| Compound | Space group | Method | E_f [eV atom⁻¹] |
|---|---|---|---|
| IrCu6 | R-3m | r2SCAN | 0.09 |